At the r²SCAN level, a Zn atom (bonded to 5 O; 3.48 Å from the defect) at interstitial H (charge -1; as H on metal; nearest metals Zn at 1.6 Å, Ga at 1.8 Å, Zn at 2.4 Å, Ga at 3.0 Å and Zn at 3.1 Å) in a-GaZnO (Ga:Zn = 1:1) (remark: not checked against measurements; a learned potential made the glass; usually not the lowest form at this charge; without the cell's charged background, about 0.2 eV higher per unit of positive charge; with the core hole its sign may differ) shows an initial-state contribution to the Zn 1s binding energy shift from the average over Zn atoms in the defect-free film of -0.40 eV and a change in the atom's initial-state Zn 1s binding energy on introducing the defect of -0.11 eV.
According to r²SCAN, a Zn atom (bonded to 4 O; 3.61 Å from the defect) at an O vacancy holding one H (charge -1; as H on metal; the missing O was bonded to 1 In and 3 Zn; nearest metals Zn at 1.9 Å, Zn at 2.0 Å, Zn at 2.1 Å, In at 2.2 Å and Zn at 3.1 Å) in amorphous In-Zn oxide (In:Zn = 1:3) (remark: not checked against measurements; a learned potential made the glass; it may ionize in a larger cell; metals trap two of the electrons, and in HSE06 such forms are almost never as stable as charge +1; without the cell's charged background, about 0.2 eV higher per unit of positive charge; with the core hole its sign may differ) has an initial-state contribution to the Zn 1s binding energy shift from the average over Zn atoms in the defect-free film of -0.38 eV and a change in the atom's initial-state Zn 1s binding energy on introducing the defect of -0.13 eV.
According to r²SCAN, a Zn atom (bonded to 4 O; 3.73 Å from the defect) at interstitial H (charge -1; as H on metal; nearest metals Zn at 1.6 Å, Zn at 1.8 Å, Zn at 2.2 Å, Zn at 3.3 Å and Zn at 3.3 Å) in a-InZnO (In:Zn = 1:5) (remark: not checked against measurements; a learned potential made the glass; usually not the lowest form at this charge; includes a lasting rearrangement of the glass; without the cell's charged background, about 0.2 eV higher per unit of positive charge; with the core hole its sign may differ) has an initial-state contribution to the Zn 1s binding energy shift from the average over Zn atoms in the defect-free film of 0.56 eV and a change in the atom's initial-state Zn 1s binding energy on introducing the defect of 0.05 eV.
At the r²SCAN level, a Zn atom (bonded to 4 O; 2.48 Å from the defect) at interstitial H (charge +1; as a hydroxyl; nearest metals Ga at 2.4 Å, Zn at 2.5 Å, Ga at 3.1 Å, Ga at 3.2 Å and Ga at 3.3 Å) in amorphous multicomponent oxide with In, Ga and Zn cations in a mole ratio of 1:4:1 (remark: not checked against measurements; a learned potential made the glass; includes a lasting rearrangement of the glass; without the cell's charged background, about 0.2 eV higher per unit of positive charge; with the core hole its sign may differ) shows an initial-state contribution to the Zn 1s binding energy shift from the average over Zn atoms in the defect-free film of 0.18 eV and a change in the atom's initial-state Zn 1s binding energy on introducing the defect of 0.09 eV.
According to r²SCAN, a Zn atom (bonded to 4 O; 3.58 Å from the defect) at interstitial H (charge +1; as a hydroxyl; nearest metals Zn at 2.4 Å, Zn at 2.5 Å, In at 2.5 Å, Ga at 2.7 Å and In at 2.7 Å) in amorphous multicomponent oxide with In, Ga and Zn cations in a mole ratio of 2:1:3 (remark: not checked against measurements; a learned potential made the glass; includes a lasting rearrangement of the glass; without the cell's charged background, about 0.2 eV higher per unit of positive charge; with the core hole its sign may differ) has an initial-state contribution to the Zn 1s binding energy shift from the average over Zn atoms in the defect-free film of -0.16 eV and a change in the atom's initial-state Zn 1s binding energy on introducing the defect of 0.04 eV.
According to r²SCAN, a Zn atom (bonded to 4 O; 3.75 Å from the defect) at an O vacancy with one H 2.1 Å away (charge -1; as H on metal; the missing O was bonded to 2 In and 2 Zn; the metals nearest to the vacant site are In at 1.4 Å, Zn at 2.2 Å, Zn at 2.6 Å, Zn at 2.7 Å and In at 2.7 Å) in amorphous In-Ga-Zn oxide (In:Ga:Zn = 5:1:6) (remark: not checked against measurements; a learned potential made the glass; the structure isn't a minimum in HSE06; it may ionize in a larger cell; metals trap two of the electrons, and in HSE06 such forms are almost never as stable as charge +1; without the cell's charged background, about 0.2 eV higher per unit of positive charge; with the core hole its sign may differ) has an initial-state contribution to the Zn 1s binding energy shift from the average over Zn atoms in the defect-free film of 0.29 eV and a change in the atom's initial-state Zn 1s binding energy on introducing the defect of 0.09 eV.
At the r²SCAN level, a Zn atom (bonded to 4 O; 3.14 Å from the defect) at an O vacancy holding one H (charge +1; as H on metal; the missing O was bonded to 1 Ga and 3 Zn; nearest metals Zn at 1.8 Å, Zn at 1.9 Å, Zn at 2.8 Å, Ga at 3.0 Å and Zn at 3.2 Å) in a-GaZnO (Ga:Zn = 1:2) (remark: not checked against measurements; a learned potential made the glass; includes a lasting rearrangement of the glass; without the cell's charged background, about 0.2 eV higher per unit of positive charge; with the core hole its sign may differ) shows an initial-state contribution to the Zn 1s binding energy shift from the average over Zn atoms in the defect-free film of 0.49 eV and a change in the atom's initial-state Zn 1s binding energy on introducing the defect of 0.15 eV.
According to r²SCAN, a Zn atom (bonded to 4 O; 3.40 Å from the defect) at interstitial H (charge +1; as a hydroxyl; nearest metals Zn at 2.5 Å, In at 2.6 Å, Zn at 2.6 Å, Zn at 2.6 Å and In at 3.0 Å) in a-InZnO (In:Zn = 1:2) (remark: not checked against measurements; a learned potential made the glass; includes a lasting rearrangement of the glass; without the cell's charged background, about 0.2 eV higher per unit of positive charge; with the core hole its sign may differ) has an initial-state contribution to the Zn 1s binding energy shift from the average over Zn atoms in the defect-free film of -0.29 eV and a change in the atom's initial-state Zn 1s binding energy on introducing the defect of 0.14 eV.